DFT results

| compound | space group | functional | bare Drude plasma energy [eV] | minimum unscreened ħω_p over polarizations [eV] | energy of the lowest plasmon mode [eV] | localised surface plasmon Q factor (−ε_1/ε_2) for 633 nm light | total solar absorptance of an opaque surface [%] | fraction of daylight transmitted by a 10-nm-thick film [%] |
|---|---|---|---|---|---|---|---|---|
| Sc4PdCu2Zn | R-3m | DFT (r2SCAN) | 4.55 | 4.18 | 13.25 | 0.28 | 41 | 47 |